Simulation summary

crystal & space group & system & functional & remark & result \\
\hline
Si(100)-(2×1):H with H–Si–Si–H dimers & - & C atom (in C5H12CuNO; bonded to H, O and 2 C) of the adsorbed product of the step Si-H* + Cu(dmap)2 → Si-Cu(dmap)* + Hdmap (dmap = 1-dimethylamino-2-propoxo), adsorbed at an areal density of 0.85/nm² & r2SCAN on r2SCAN+rVV10 geometries & the product may have lower forms & ground-state partial charge on C from Bader analysis 0.64 e; Q$_{Bader}$ of C (final state, incl. core-hole charge) -0.50 e; extra electrons in the adsorbate's Bader volumes with the core hole relative to the ground state (overestimate of charge transfer) 0.25 \\
α-cristobalite SiO$_2$(101) slab with single (Q3) silanols at a coverage of 4.9 nm⁻² & - & C atom (in C5H5FeO3; bonded to H, 2 C and Fe; one of 3 alike) of the adsorbed product of the step O-Fe(C5H5)* + O3 → O-Fe(C5H5O3)* (earlier: FeCp2 binds at O-H and loses Cp as CpH), adsorbed at an areal density of 0.61/nm² & r2SCAN on r2SCAN+rVV10 geometries & the product may have lower forms; less sure, as electrons probably drifted into a level that the hole pulls down & Q$_{Bader}$ of C (final state, incl. core-hole charge) -1.18 e; extra electrons in the adsorbate's Bader volumes with the core hole relative to the ground state (overestimate of charge transfer) 0.17 \\
4H-silicon carbide & - & pair made of a Ge substitutional on Si and a missing C atom (Ge$_\text{Si}$–v$_\text{C}$), 4H polytype, charge -2, on the C site with 4 Si at 1.89 Å and the Si site with 4 C at 1.89 to 1.90 Å, atom: C with 3 Si at 1.86 to 1.88 Å and 1 Ge at 2.04 Å, 2.0 Å from the defect & r²SCAN & - & ground-state q$_{Bader}$(C) -2.47 e; Bader charge difference Δq of C (defective minus pristine crystal) 0.30 e \\
adsorbate-free β-Si$_3$N$_4$(0001) & - & C atom (in C6H17N2Si; bonded to 2 H and Si, and to Si of the surface) of reacted SiMe2(NMe2)2 (split into C6H17N2Si (on N and Si) and H (on N)), adsorbed at an areal density of 0.67/nm² & r2SCAN on r2SCAN+rVV10 geometries & the surface is metastable, as it has a lower form; other products may be lower & ground-state partial charge on C from Bader analysis -1.29 e; Q$_{Bader}$ of C (final state, incl. core-hole charge) -1.62 e; extra electrons in the adsorbate's Bader volumes with the core hole relative to the ground state (overestimate of charge transfer) 0.29 \\
clean monoclinic HfO$_2$(001) slab & - & C atom (in C4F4; bonded to F and C, and to O of the surface) of reacted hexafluorobutadiene (split into C4F4 (on Hf and O) and 2 × F (on Hf)), adsorbed at an areal density of 0.95/nm² & r2SCAN on r2SCAN+rVV10 geometries & the surface is metastable, as it has a lower form; other products may be lower; less sure, as electrons probably drifted into a level that the hole pulls down & Q$_{Bader}$ of C (final state, incl. core-hole charge) 0.49 e; extra electrons in the adsorbate's Bader volumes with the core hole relative to the ground state (overestimate of charge transfer) 1.05 \\
clean Rh(111) surface & - & C atom (in C8H13Pt; bonded to H, 2 C and Pt; one of 4 alike) of the adsorbed product of the step Pt(MeCp)Me3 → Pt(MeCp)Me2* + Me*, adsorbed at an areal density of 1.01/nm² & r2SCAN on r2SCAN+rVV10 geometries & the product may have lower forms; a charge-transfer final state, so the main line may lie higher & Q$_{Bader}$ of C (final state, incl. core-hole charge) -1.22 e; extra electrons in the adsorbate's Bader volumes with the core hole relative to the ground state (overestimate of charge transfer) 0.87 \\
clean Cu(111) surface & - & C atom (bonded to 3 H and O; one of 3 alike) of intact adsorbed PO(OMe)3, adsorbed at an areal density of 1.14/nm² & r2SCAN on r2SCAN+rVV10 geometries & - & ground-state partial charge on C from Bader analysis 0.40 e \\
clean Mo(110) surface & - & C atom (bonded to H and 2 C, and to 2 Mo of the surface) of intact adsorbed Mo(C6H6)2, adsorbed at an areal density of 0.89/nm² & r2SCAN on r2SCAN+rVV10 geometries & partly dissociated, with a bond stretched by over 18% & ground-state partial charge on C from Bader analysis -0.37 e; Q$_{Bader}$ of C (final state, incl. core-hole charge) -1.17 e; extra electrons in the adsorbate's Bader volumes with the core hole relative to the ground state (overestimate of charge transfer) 0.85 \\
zb-ZnS(110) with one H$_2$S per outermost Zn, 1/3 dissociated into SH + H & - & C atom (in C5H16NSi, which has no bond to the surface; bonded to 3 H and Si; one of 3 alike) of reacted SiMe3(NMe2) (turned into C5H16NSi (with H from the slab, with no bond to the surface)), adsorbed at an areal density of 0.82/nm² & r2SCAN on r2SCAN+rVV10 geometries & the surface is metastable, as it has a lower form; other products may be lower & ground-state partial charge on C from Bader analysis -0.77 e; Q$_{Bader}$ of C (final state, incl. core-hole charge) -1.42 e; extra electrons in the adsorbate's Bader volumes with the core hole relative to the ground state (overestimate of charge transfer) 0.09; peak-to-peak variation of the initial-state carbon 1s shift among like atoms 0.53 eV \\
bare InP(110) & - & C atom (bonded to 3 F and C; one of 2 alike) of intact adsorbed hexafluoroacetylacetone (enol), coverage 0.68 per nm² & r2SCAN on r2SCAN+rVV10 geometries & less sure, as electrons probably drifted into a level that the hole pulls down & Q$_{Bader}$ of C (final state, incl. core-hole charge) 0.84 e; extra electrons in the adsorbate's Bader volumes with the core hole relative to the ground state (overestimate of charge transfer) 0.24 \\
clean (001)-oriented C54 TiSi$_2$ surface & - & C atom (in C6MoO5; bonded to O and Mo; C-O 1.15 Å, C-Mo 2.05 Å; one of 4 alike) of reacted Mo(CO)6 (split into C6MoO5 (on Si and Ti) and O (on Si and Ti)), adsorbed at an areal density of 0.64/nm² & r2SCAN on r2SCAN+rVV10 geometries & the thin slab distorts; the surface is metastable, as it has a lower form; other products may be lower & ground-state partial charge on C from Bader analysis 0.73 e; Q$_{Bader}$ of C (final state, incl. core-hole charge) 0.11 e; extra electrons in the adsorbate's Bader volumes with the core hole relative to the ground state (overestimate of charge transfer) 0.84; peak-to-peak variation of the initial-state carbon 1s shift among like atoms 0.32 eV \\
distorted cubic TaN(100) without adsorbates & - & C atom (in CH3; bonded to 3 H, and to Ta of the surface) of reacted CH3F (split into CH3 (on Ta) and F (on Ta)), adsorbed at an areal density of 0.65/nm² & r2SCAN on r2SCAN+rVV10 geometries & the thin slab distorts; the surface is metastable, as it has a lower form; other products may be lower & ground-state partial charge on C from Bader analysis -0.46 e; Q$_{Bader}$ of C (final state, incl. core-hole charge) -1.22 e; extra electrons in the adsorbate's Bader volumes with the core hole relative to the ground state (overestimate of charge transfer) 0.46 \\
hydroxylated α-Al$_2$O$_3$(0001) surface with 15.3 bridging OH groups per nm² & - & C atom (in C4H10O2Sb; bonded to 3 H and C; one of 2 alike) of the adsorbed product of the step O-H* + Sb(OEt)3 → O-Sb(OEt)2* + EtOH, adsorbed at an areal density of 0.73/nm² & r2SCAN on r2SCAN+rVV10 geometries & the product may have lower forms & ground-state partial charge on C from Bader analysis -0.02 e; peak-to-peak variation of the initial-state carbon 1s shift among like atoms 0.06 eV \\
hydroxyl-covered wurtzite-type ZnO(0001) bearing 5.6 bridge-bonded OH groups per square nanometer & - & C atom (in C4H10AlO; bonded to H, O and 2 C) of the adsorbed product of the step O-H* + AlMe2(OiPr) → O-AlMe(OiPr)* + CH4, adsorbed at an areal density of 0.92/nm² & r2SCAN on r2SCAN+rVV10 geometries & the slab has an unscreened polarization field; the product may have lower forms & ground-state partial charge on C from Bader analysis 0.56 e; Q$_{Bader}$ of C (final state, incl. core-hole charge) -0.56 e; extra electrons in the adsorbate's Bader volumes with the core hole relative to the ground state (overestimate of charge transfer) 0.15 \\
Ge(100)-(2×1) with one OH and one H coadsorbed on each dimer in a non-alternating arrangement along the row & - & C atom (in C11H24HfN3; bonded to 3 H and N; one of 6 alike) of reacted HfCp(NMe2)3 (turned into C11H24HfN3 (with H from the slab, on O)), adsorbed at an areal density of 0.78/nm² & r2SCAN on r2SCAN+rVV10 geometries & other products may be lower & ground-state partial charge on C from Bader analysis 0.30 e; Q$_{Bader}$ of C (final state, incl. core-hole charge) -0.76 e; extra electrons in the adsorbate's Bader volumes with the core hole relative to the ground state (overestimate of charge transfer) 0.11; peak-to-peak variation of the initial-state carbon 1s shift among like atoms 0.75 eV \\
bare Pt(111) & - & C atom (in CH3; bonded to 3 H, and to Pt of the surface; one of 2 alike) of reacted AlMe3 (split into CH3Al (on Pt) and 2 × CH3 (on Pt)), coverage 0.94 per nm² & r2SCAN on r2SCAN+rVV10 geometries & other products may be lower & ground-state partial charge on C from Bader analysis -0.14 e; Q$_{Bader}$ of C (final state, incl. core-hole charge) -1.05 e; extra electrons in the adsorbate's Bader volumes with the core hole relative to the ground state (overestimate of charge transfer) 0.76; peak-to-peak variation of the initial-state carbon 1s shift among like atoms 0.06 eV \\
clean AlN(10$\bar{1}$0) surface & - & C atom (in C6O5W; bonded to O and W; one of 4 alike) of reacted W(CO)6 (split into C6O5W (on Al and N) and O (on Al)), adsorbed at an areal density of 1.08/nm² & r2SCAN on r2SCAN+rVV10 geometries & other products may be lower & ground-state partial charge on C from Bader analysis 0.90 e; peak-to-peak variation of the initial-state carbon 1s shift among like atoms 0.67 eV \\
clean GaN(10$\bar{1}$0) surface & - & C atom (bonded to H and 2 C, and to Ga of the surface) of intact adsorbed Pt(MeCp)Me3, adsorbed at an areal density of 1.01/nm² & r2SCAN on r2SCAN+rVV10 geometries & partly dissociated, with a bond stretched by over 18%; at best metastable, as a reacted form is lower & ground-state partial charge on C from Bader analysis -0.25 e; Q$_{Bader}$ of C (final state, incl. core-hole charge) -1.26 e; extra electrons in the adsorbate's Bader volumes with the core hole relative to the ground state (overestimate of charge transfer) 0.29 \\
clean Ru(0001) surface & - & C atom (bonded to H, 2 C and Ru, and to Ru of the surface) of intact adsorbed RuCp2, adsorbed at an areal density of 0.99/nm² & r2SCAN on r2SCAN+rVV10 geometries & partly dissociated, with a bond stretched by over 18% & ground-state partial charge on C from Bader analysis -0.17 e; Q$_{Bader}$ of C (final state, incl. core-hole charge) -1.09 e; extra electrons in the adsorbate's Bader volumes with the core hole relative to the ground state (overestimate of charge transfer) 0.93 \\
clean RuAl(110) surface & - & C atom (bonded to 2 H, N and C) of intact adsorbed EtNH2, adsorbed at an areal density of 1.00/nm² & r2SCAN on r2SCAN+rVV10 geometries & - & ground-state partial charge on C from Bader analysis 0.33 e; Q$_{Bader}$ of C (final state, incl. core-hole charge) -0.78 e; extra electrons in the adsorbate's Bader volumes with the core hole relative to the ground state (overestimate of charge transfer) 0.40 \\
clean Ta(110) surface & - & C atom (in C14H17Ru; bonded to H, 2 C and Ru, and to Ta of the surface) of reacted Ru(EtCp)2 (split into C14H17Ru (on Ta) and H (on Ta)), adsorbed at an areal density of 0.81/nm² & r2SCAN on r2SCAN+rVV10 geometries & other products may be lower & ground-state partial charge on C from Bader analysis -0.36 e; Q$_{Bader}$ of C (final state, incl. core-hole charge) -1.26 e; extra electrons in the adsorbate's Bader volumes with the core hole relative to the ground state (overestimate of charge transfer) 0.73 \\
HfZrO4 & Pc & C on O's site next to Sr on Hf's site, polar orthorhombic phase, Hf and Zr in alternate (001) planes, charge -2, on the O site with 2 Hf at 2.12 to 2.24 Å and 2 Zr at 2.15 to 2.26 Å, atom: C with 1 O at 1.56 Å, 2 Zr at 2.10 to 2.32 Å, 1 Hf at 2.11 Å and 1 Sr at 2.54 Å, part of the defect & r²SCAN & - & ground-state q$_{Bader}$(C) -0.95 e \\
clean Pd(111) surface & - & C atom (in C6H18N3Si; bonded to 3 H and N; 4.7 Å above the adsorbate-free surface's top heavy atom; one of 5 alike) of reacted SiH(NMe2)3 (split into C6H18N3Si (on Pd) and H (on Pd)), adsorbed at an areal density of 0.95/nm² & r2SCAN on r2SCAN+rVV10 geometries & other products may be lower; the hole is probably overscreened in this small cell; a charge-transfer final state, so the main line may lie higher & Q$_{Bader}$ of C (final state, incl. core-hole charge) -0.75 e; extra electrons in the adsorbate's Bader volumes with the core hole relative to the ground state (overestimate of charge transfer) 0.67 \\
W(110), with half a layer of O in threefold hollows (2×1) & - & C atom (in C6H18HfN3; bonded to 3 H and N; one of 6 alike) of the adsorbed product of the step Hf(NMe2)4 → Hf(NMe2)3* + NMe2*, coverage 0.88 per nm² & r2SCAN on r2SCAN+rVV10 geometries & the product may have lower forms & ground-state partial charge on C from Bader analysis 0.30 e; Q$_{Bader}$ of C (final state, incl. core-hole charge) -0.80 e; extra electrons in the adsorbate's Bader volumes with the core hole relative to the ground state (overestimate of charge transfer) 0.45; peak-to-peak variation of the initial-state carbon 1s shift among like atoms 0.41 eV \\
hydroxyl-covered hexagonal La$_2$O$_3$(0001) bearing 10.0 OH groups per square nanometer & - & C atom (in CH3AlCl; bonded to 3 H and Al) of the adsorbed product of the step O-H* + AlMe2Cl → O-AlMeCl* + CH4, adsorbed at an areal density of 0.83/nm² & r2SCAN on r2SCAN+rVV10 geometries & one of several forms of this termination; the surface is metastable, as it has a lower form; the product may have lower forms & ground-state partial charge on C from Bader analysis -0.68 e \\
additional C atom in a-MoN & - & in one cell, at the highest saddle of the easiest endless path, with nearby atoms Mo 1.91, N 1.95, Mo 2.07, Mo 2.22 Å away & r²SCAN & a learned potential made the glass & Bader effective charge of C -0.75 e; approximate partial volume of C 3.5 Å³; displacement of the most displaced host atom (N) 1.38 Å \\
clean monoclinic ZrO$_2$($\bar{1}$11) slab & - & C atom (in C4H9S; bonded to 3 H and C) of reacted BuSH (split into C4H9S (on Zr) and H (on O)), adsorbed at an areal density of 0.75/nm² & r2SCAN on r2SCAN+rVV10 geometries & other products may be lower & ground-state partial charge on C from Bader analysis 0.04 e; Q$_{Bader}$ of C (final state, incl. core-hole charge) -1.09 e; extra electrons in the adsorbate's Bader volumes with the core hole relative to the ground state (overestimate of charge transfer) 0.10 \\
clean diamond(100)-(2×1) surface with symmetric dimers & - & C atom (in CH3; bonded to 3 H, and to C of the surface) of reacted AlMe2Cl (split into CH2AlCl (on C), CH3 (on C) and H (on C)), adsorbed at an areal density of 0.99/nm² & r2SCAN on r2SCAN+rVV10 geometries & other products may be lower & ground-state partial charge on C from Bader analysis -0.05 e; Q$_{Bader}$ of C (final state, incl. core-hole charge) -1.15 e; extra electrons in the adsorbate's Bader volumes with the core hole relative to the ground state (overestimate of charge transfer) 0.63 \\
amorphous Ta2O5 with 4.7 OH per nm² & - & C atom (bonded to H and 2 C; one of 5 alike) of intact adsorbed aniline, coverage 0.79 per nm² & r2SCAN on r2SCAN+rVV10 geometries & one small patch, and a learned potential made the glass; the surface is metastable, as it has a lower form & ground-state partial charge on C from Bader analysis 0.03 e; Q$_{Bader}$ of C (final state, incl. core-hole charge) -1.22 e; extra electrons in the adsorbate's Bader volumes with the core hole relative to the ground state (overestimate of charge transfer) 0.10; peak-to-peak variation of the initial-state carbon 1s shift among like atoms 0.20 eV \\